First-principles data

We ran r²SCAN on LiBa₃Ir₂O₉ (P6₃/mmc, hexagonal) and found that its 5p orbital population per Ba atom (occupied states) is 5.9, its occupied Ba 5p band center relative to the valence band maximum is -12.08 eV, its 5d orbital population per Ir atom (occupied states) is 6.2, its occupied Ir 5d band center relative to the valence band maximum is -5.22 eV, its 2p orbital population per O atom (occupied states) is 5.0 and its occupied O 2p band center relative to the valence band maximum is -3.74 eV.
Experimentally, In0.5Ga0.5Sb (alloy, F-43m) has a band gap of 0.34 eV. When CuAu-ordered In₀.₅Ga₀.₅Sb is calculated with GW (G0W0@HSE06), the calculated E_g (direct) is 0.49 eV, the QP renormalization factor Z_VBM is 0.76 and the renormalisation factor Z at the conduction-band minimum is 0.77.
When YPd2Ga4 (Pnma) is calculated with r²SCAN, the 4p orbital population per Ga atom (occupied states) is 2.1 and the Ga 4p-band center vs. E_F (occupied states) is -3.40 eV.
When Rb₂KCaCl₅ (Immm, orthorhombic) is calculated with r²SCAN+rVV10, the 4p orbital population per Rb atom (occupied states) is 6.0, the occupied Rb 4p band center relative to the valence band maximum is -8.66 eV, the 3p orbital population per K atom (occupied states) is 6.0, the occupied K 3p band center relative to the valence band maximum is -12.24 eV, the 3p orbital population per Cl atom (occupied states) is 5.8 and the occupied Cl 3p band center relative to the valence band maximum is -0.99 eV.